[r2SCAN shifted to the HSE06 gap] Ca3K2F8 [C2/m]: refractive index at long wavelengths = 1.37, electronic permittivity = 1.87, refractive index at 589 nm = 1.37, birefringence at long wavelengths = 0.016, birefringence at 589 nm = 0.016, Abbe number = 97